Simulation summary

With r²SCAN, we obtain for grain-boundary Nb in bcc Mo, S3 (111)[1-10] symmetric tilt boundary (A = 0.69 nm² per solute) (remark: this method missed its lab check) a ΔE<sub>seg</sub> for the most stable segregation site, bulk Mo substitutional reference (negative = attractive) of -0.08 eV.